Calculated properties

Formula	Theory	Result
R-3m CuAlO2(01-12) on Amm2 BaTiO3(100)	r²SCAN+rVV10 with HSE06 band edges	VBM of CuAlO2 relative to BaTiO3 2.26 eV; CBM of CuAlO2 relative to BaTiO3 2.24 eV
CaF2(110) [Fm-3m] on top of Ca3WO6(001) [P21/c]	r²SCAN+rVV10 with HSE06 band edges	VBM of CaF2 relative to Ca3WO6 -2.88 eV; CBM of CaF2 relative to Ca3WO6 1.99 eV